DFT results

Calculations on a Cl atom (bonded to Hf of the surface) of reacted HfCl4 (split into Cl3Hf (on Hf and O) and Cl (on Hf)) on bare a-HfO2 surface (areal coverage of 0.84 per square nanometer) with r²SCAN+rVV10 (remark: one small patch, and a learned potential made the glass; other products may be lower) yield a bond length Cl-Hf (to the surface) of 2.39 Å and a height above the adsorbate-free surface's top heavy atom of 0.4 Å.

Calculations on a Cl atom (in Cl3Hf; bonded to Hf) of reacted HfCl4 (split into Cl3Hf (on Ga and O) and Cl (on Ga)) on adsorbate-free β-Ga2O3(010) (areal coverage of 0.73 per square nanometer) with r²SCAN+rVV10 (remark: the surface is metastable, as it has a lower form; other products may be lower) yield a bond length Cl-Hf of 2.36 Å and a height above the adsorbate-free surface's top heavy atom of 3.8 Å.